Ba2HfSe4 [I4/mmm], +1.5% biaxial strain in the (001) plane | PBEsol | lowest ω_opt(Γ) (< 0 if imaginary): -27.69 cm-1
LiCaAs [P-6m2] | PBEsol | lowest ω_opt(Γ) (< 0 if imaginary): 101.6 cm-1
CuAlSTe [Cc], +3% biaxial strain in the (001) plane, other dimensions held | r²SCAN | lowest ω_opt(Γ) (< 0 if imaginary): 69.52 cm-1 | relative permittivity εr (electronic contribution, averaged over directions): 7.433 | long-wavelength index of refraction (isotropic average): 2.726
LaRh2Si2N [I4/mmm], +4.5% biaxial strain in the (100) plane, other dimensions held | HSE06 | lowest ω_opt(Γ) (< 0 if imaginary): 74.86 cm-1
InAl2As2Sb [Pm] | r²SCAN | lowest ω_opt(Γ) (< 0 if imaginary): 32.62 cm-1
silver(I) phosphate [P-3m1] | r²SCAN | lowest ω_opt(Γ) (< 0 if imaginary): 31.05 cm-1
Be4Zn4S5Se3 [P3m1] | PET-MAD-S 1.6 (machine-learned potential) | lowest ω_opt(Γ) (< 0 if imaginary): 36.03 cm-1 | orientation-averaged phonon thermal conductivity at 300 K: 16.75 W m⁻¹ K⁻¹ | lattice thermal conductivity κ⊥ (normal to c) at 300 K: 19.91 W m⁻¹ K⁻¹ | lattice thermal conductivity in the c direction at 300 K: 10.43 W m⁻¹ K⁻¹ | mean phonon thermal conductivity κph at 300 K, excluding phonon-isotope scattering: 18.18 W m⁻¹ K⁻¹
B4NP2As [Pm] | PBEsol | lowest ω_opt(Γ) (< 0 if imaginary): 154.4 cm-1
Cu2HgGeSe2Te2 [Fmm2], -1.6% biaxial strain in the (010) plane | PET-OMAD-S (machine-learned potential) | lowest ω_opt(Γ) (< 0 if imaginary): 29.40 cm-1
AuAgF6 [R-3] | r²SCAN | lowest ω_opt(Γ) (< 0 if imaginary): 45.60 cm-1
ZrRuNiZn [F-43m] | MACE-MPA-0 (machine-learned potential) | lowest ω_opt(Γ) (< 0 if imaginary): 164.3 cm-1
Sn2SiGe2 [Cm] | r²SCAN | lowest ω_opt(Γ) (< 0 if imaginary): 42.73 cm-1